First-principles data

Calculations on lone yttrium adatom on suspended monolayer 1H-MoS2 with one oxygen dopant replacing an S atom of the upper face with RPBE on r2SCAN+rVV10 geometries (remark: not checked against measurements) yield an out-of-plane diffusion barrier across the sheet from the top side, from the landing site of 5.12 eV and a permeation barrier through the sheet from the lower side, relative to the adsorption site where the atom lands of 4.02 eV.
Calculations on one K atom on free-standing monolayer InSe with one Se vacancy in the upper face with HSE06+rVV10 on r2SCAN+rVV10 geometries (remark: not checked against measurements) yield an out-of-plane diffusion barrier across the sheet from the top side, from the landing site of 3.03 eV and a permeation barrier through the sheet from the lower side, relative to the adsorption site where the atom lands of 3.24 eV.
Calculations on single Ir atom on freestanding 1H-WS2 monolayer with two adjacent S column vacancies (four S atoms missing) with rev-vdW-DF2 on r2SCAN+rVV10 geometries (remark: not checked against measurements; leaving the opening costs more) yield a permeation barrier across the sheet, referenced to the landing site of 1.27 eV.
With rev-vdW-DF2 on r2SCAN+rVV10 geometries, we obtain for one H atom on free-standing pristine monolayer h-BN (remark: r2SCAN+rVV10 missed the one such barrier measured; bonds of the sheet break open; the atom probably desorbs more easily than it passes; partly strain, at r2SCAN+rVV10's lattice constant) an activation energy for crossing the sheet from the site where it lands of 2.89 eV.
Calculations on isolated Hf atom on defective free-standing ML 1H-TaS2 (one V_S, upper S sublayer) with r2SCAN+rVV10 on rev-vdW-DF2 geometries (remark: not checked against measurements; noisy, as this method makes the sheet falsely magnetic) yield an out-of-plane diffusion barrier across the sheet from the top side, from the landing site of 2.09 eV and a permeation barrier through the sheet from the lower side, relative to the adsorption site where the atom lands of 1.88 eV.
With r2SCAN+rVV10, we obtain for one Ni atom on free-standing graphene with a Stone-Wales defect (remark: not checked against measurements) a permeation barrier across the sheet, referenced to the landing site of 2.88 eV.
Calculations on one V atom on a free-standing trigonal-prismatic (1H) WS2 monolayer missing one S atom from its upper face with RPBE on r2SCAN+rVV10 geometries (remark: not checked against measurements; from below, a trap on the path costs more to leave) yield an out-of-plane diffusion barrier across the sheet from the top side, from the landing site of 4.41 eV and a permeation barrier through the sheet from the lower side, relative to the adsorption site where the atom lands of 2.81 eV.
With rev-vdW-DF2 on r2SCAN+rVV10 geometries, we obtain for one Mo atom on free-standing monolayer 1H-MoS2 with Nb in place of one Mo (remark: not checked against measurements; a trap on the path costs more to leave; assumes that the spin changes freely) a permeation barrier across the sheet, referenced to the landing site of 2.37 eV.
Calculations on a lone Cd atom on free-standing graphene with a divacancy edge-decorated by one H per rim atom (4 rim atoms) with HSE06+rVV10 on r2SCAN+rVV10 geometries (remark: not checked against measurements) yield a permeation barrier across the sheet, referenced to the landing site of 4.04 eV.
Calculations on one Fe atom on free-standing monolayer 1H-MoSe2 with two neighbouring empty Se columns with RPBE on r2SCAN+rVV10 geometries (remark: not checked against measurements; leaving the opening costs more) yield a permeation barrier across the sheet, referenced to the landing site of 0.45 eV and an activation energy for penetration of the sheet from its lowest-energy site of 0.47 eV.
Calculations on one W atom on free-standing monolayer h-BN with a single N vacancy with HSE06+rVV10 on r2SCAN+rVV10 geometries (remark: not checked against measurements; assumes that the spin changes freely; leaving the opening costs more) yield an out-of-plane diffusion barrier across the sheet from the top side, from the landing site of 2.75 eV and a permeation barrier through the sheet from the lower side, relative to the adsorption site where the atom lands of 2.75 eV.
With r2SCAN+rVV10, we obtain for single Na atom on free-standing graphene with a six-atom vacancy (one ring removed) whose 6 edge atoms are each terminated by one H (remark: not checked against measurements) a permeation barrier across the sheet, referenced to the landing site of 1.06 eV.
With HSE06+rVV10 on r2SCAN+rVV10 geometries, we obtain for one Fe atom on suspended single-layer h-BN with a 21.8° tilt GB made of 5-7 rings, N-N bonded (remark: not checked against measurements; a trap on the path costs more to leave; from below, a trap on the path costs more to leave) an out-of-plane diffusion barrier across the sheet from the top side, from the landing site of 1.09 eV and a permeation barrier through the sheet from the lower side, relative to the adsorption site where the atom lands of 1.04 eV.
With RPBE on r2SCAN+rVV10 geometries, we obtain for one Mo atom on free-standing monolayer GaS with one S vacancy in the upper face (remark: not checked against measurements; a trap on the path costs more to leave; from below, a trap on the path costs more to leave; assumes that the spin changes freely) an out-of-plane diffusion barrier across the sheet from the top side, from the landing site of 1.94 eV and a permeation barrier through the sheet from the lower side, relative to the adsorption site where the atom lands of 0.50 eV.
With RPBE on r2SCAN+rVV10 geometries, we obtain for one Sb atom on free-standing graphene with a 555-777 divacancy (remark: not checked against measurements; assumes that the spin changes freely) a permeation barrier across the sheet, referenced to the landing site of 6.09 eV.
Calculations on one Ti atom on a substrate-free 1T-TiS2 single layer with an isolated S vacancy in the upper atomic plane of S with RPBE on r2SCAN+rVV10 geometries (remark: not checked against measurements; a trap on the path costs more to leave; assumes that the spin changes freely) yield an out-of-plane diffusion barrier across the sheet from the top side, from the landing site of 0.93 eV and a permeation barrier through the sheet from the lower side, relative to the adsorption site where the atom lands of 1.42 eV.
With HSE06+rVV10 on r2SCAN+rVV10 geometries, we obtain for one bismuth atom on an unsupported, defect-free monolayer of InSe (remark: not checked against measurements; assumes that the spin changes freely) a permeation barrier across the sheet, referenced to the landing site of 1.43 eV.
Calculations on one Nb atom on free-standing graphene with a Stone-Wales defect with RPBE on r2SCAN+rVV10 geometries (remark: not checked against measurements) yield a permeation barrier across the sheet, referenced to the landing site of 3.51 eV.
Calculations on Al adatom on free-standing 1H-WS2 monolayer with a WS_3 vacancy cut from the upper face, one W removed with three of its S neighbours with r2SCAN+rVV10 (remark: not checked against measurements; leaving the opening costs more) yield an out-of-plane diffusion barrier across the sheet from the top side, from the landing site of 1.57 eV and a permeation barrier through the sheet from the lower side, relative to the adsorption site where the atom lands of 0.01 eV.
Calculations on an isolated Co atom on suspended single-layer h-BN with a V_B defect whose 3 nearest-neighbour atoms are replaced by O with r2SCAN+rVV10 (remark: not checked against measurements; assumes that the spin changes freely) yield a permeation barrier across the sheet, referenced to the landing site of 2.05 eV.
With r2SCAN+rVV10, we obtain for one Ti atom on free-standing graphene with a 555-777 divacancy (remark: not checked against measurements; assumes that the spin changes freely) a permeation barrier across the sheet, referenced to the landing site of 3.82 eV.
Calculations on one Ti atom on suspended single-layer h-BN with a 21.8° tilt GB made of 5-7 rings, N-N bonded with HSE06+rVV10 on r2SCAN+rVV10 geometries (remark: not checked against measurements; a lower path may be missing; a trap on the path costs more to leave; from below, a trap on the path costs more to leave; the highest hop lies on one face, not in the crossing) yield an out-of-plane diffusion barrier across the sheet from the top side, from the landing site of 0.58 eV and a permeation barrier through the sheet from the lower side, relative to the adsorption site where the atom lands of 0.60 eV.
Calculations on Hf adatom on free-standing 1L 1H-MoS2 with a MoS6 nanopore (one Mo and all six S bonded to it absent) with r2SCAN+rVV10 (remark: not checked against measurements; may not be converged; the empty opening is metastable; leaving the opening costs more) yield a permeation barrier across the sheet, referenced to the landing site of 0.43 eV.
Calculations on one Rh adatom on free-standing monolayer 1H-MoS2 with two S vacancies, one per face at the closest possible separation, under 6% biaxial tensile strain with rev-vdW-DF2 on r2SCAN+rVV10 geometries (remark: not checked against measurements; assumes that the spin changes freely; leaving the opening costs more) yield a permeation barrier across the sheet, referenced to the landing site of 0.31 eV.